Formula	Space group	System	Functional	Remark	Highest optical phonon frequency at Γ [cm^-1]
ZrSe2	No. 164	under uniaxial strain of +2% in the [1-100] direction	PBE+D3(BJ)	without LO-TO splitting	244